{"compound": "Cl1 Co1 O3 Sr2", "space_group": "P2₁/m", "method": "r2SCAN+U", "electron m* (∥ a) [mₑ]": 3.6, "b-axis electron effective mass [mₑ]": 13}
{"compound": "RbKSn2Sb2", "space_group": "P3m1", "method": "r2SCAN+rVV10", "conduction-band effective mass parallel to the ab plane [mₑ]": 0.17, "effective mass of electrons along the crystallographic c axis [mₑ]": 0.33}
{"compound": "C4SBr4", "space_group": "Pc", "method": "r2SCAN+rVV10", "effective electron mass at 2° to the a* axis [mₑ]": 0.54, "effective mass m_n* for electrons 2° away from the c axis [mₑ]": 1.5, "b-axis electron effective mass [mₑ]": 6.2}
{"compound": "edgarbaileyite (Hg₆Si₂O₇)", "method": "r2SCAN meta-GGA", "electron effective mass at 29° from [101] [mₑ]": 0.67, "b-axis electron effective mass [mₑ]": 0.75, "electron effective mass at 9° from [101̄] [mₑ]": 1.7}
{"compound": "copper zinc fluoride (Cu₂ZnF₈)", "space_group": "P2₁/c", "method": "r2SCAN meta-GGA", "electron effective mass at 27° from [101] [mₑ]": 0.96, "electron effective mass at 12° from [101̄] [mₑ]": 1.7, "b-axis electron effective mass [mₑ]": 15}
{"compound": "thallium barium bismuth oxide (TlBa₂BiO₆)", "space_group": "C2/m", "method": "r2SCAN meta-GGA", "b-axis electron effective mass [mₑ]": 0.48, "effective mass of electrons at an angle of 7° to the normal of the ab plane [mₑ]": 0.50, "electron effective mass along a direction 7° from [100] [mₑ]": 0.67}
{"compound": "Ag1 O6 Te1 Ti1", "space_group": "C2/c", "method": "r2SCAN meta-GGA", "electron effective mass at 17° from [101] [mₑ]": 1.3, "b-axis electron effective mass [mₑ]": 2.0, "electron effective mass at 18° from [101̄] [mₑ]": 6.8}
{"compound": "niobium vanadium oxide (NbVO₄)", "space_group": "P2₁/c", "method": "r2SCAN+U", "effective mass of electrons along the crystallographic c axis [mₑ]": 0.54, "b-axis electron effective mass [mₑ]": 1.4, "electron effective mass m* parallel to the reciprocal axis a* [mₑ]": 8.2}
{"compound": "C2H4K2N8O2", "space_group": "P21/c", "method": "r2SCAN+rVV10", "electron m* (∥ a) [mₑ]": 7.2, "b-axis electron effective mass [mₑ]": 19, "effective mass of electrons along the ab-plane normal [mₑ]": 30}
{"compound": "samarium ruthenium oxide (Sm₅Ru₂O₁₂)", "space_group": "C2/m", "method": "r2SCAN meta-GGA", "electron m* (∥ a) [mₑ]": 4.6, "b-axis electron effective mass [mₑ]": 17}
{"compound": "Tl2PbI4", "space_group": "C2/m", "method": "r2SCAN+rVV10", "b-axis electron effective mass [mₑ]": 0.19, "effective electron mass at 4° to the a* axis [mₑ]": 0.26, "effective mass m_n* for electrons 4° away from the c axis [mₑ]": 0.46}
{"compound": "C₅H₅NICl (pyridine iodine monochloride)", "space_group": "P1̄", "method": "r2SCAN+rVV10", "electron effective mass at 9° from [011̄] [mₑ]": 1.9, "electron effective mass along a direction 7° from [100] [mₑ]": 6.2, "electron effective mass at 3° from [011] [mₑ]": 28}